DFT results

At the a fit to the RPA's screening (on r2SCAN's bands) level, LaV3O9 (space group C2221) shows a reciprocal screening length of 1.27 Å⁻¹.
At the a fit to the RPA's screening (on r2SCAN's bands) level, LaCd3(CN2)2F5 (space group Cm) shows a reciprocal screening length of 1.39 Å⁻¹.
According to a fit to the RPA's screening (on r2SCAN's bands), ordered Ga0.25Al0.75N (space group Pm) has a reciprocal screening length of 1.40 Å⁻¹.
At the a fit to the RPA's screening (on r2SCAN's bands) level, zinc-blende InP shows a reciprocal screening length of 1.19 Å⁻¹.
According to a fit to the RPA's screening (on r2SCAN's bands), In2O(PO4) (space group C2/m) has a reciprocal screening length of 1.37 Å⁻¹.
At the a fit to the RPA's screening (on r2SCAN's bands) level, AgZn2GaS4 (space group I-42m) shows a reciprocal screening length of 1.27 Å⁻¹.
At the a fit to the RPA's screening (on r2SCAN's bands) level, Li2CdO2 (space group P-3m1) shows a reciprocal screening length of 1.39 Å⁻¹.